Simulation summary

Ir substituting for Ti in antiferrodistortive SrTiO3 (charge 0, spin 1/2, about C1 symmetry, nucleus: Sr with 12 O at 2.65 to 2.87 Å, 3.38 Å from the atom with the most spin) was studied in HSE06 (remark: some of the distortion may be the host's own; the isotropic part lacks core polarization), where its principal HFCC A(⁸⁷Sr), smallest in magnitude equals -0.14 MHz, its ⁸⁷Sr hyperfine principal value A2 (ordered by magnitude) equals -0.24 MHz and its ⁸⁷Sr hyperfine principal component Azz (largest in magnitude) equals -0.60 MHz.